Computed values

DFT-r2SCAN run on ordered AgAlTe0.5S1.5 (space group C2) (remark: without LO-TO splitting) finished: highest Γ-point phonon frequency = 431 1/cm
DFT-HSE06 run on gallium niobate (space group C2/m) finished: high-frequency dielectric constant = 3.97, refractive index n = 1.99, birefringence Δn = 0.095, sub-bandgap reflectance = 0.110, electronic polarisability = 8.87 Å³ per formula unit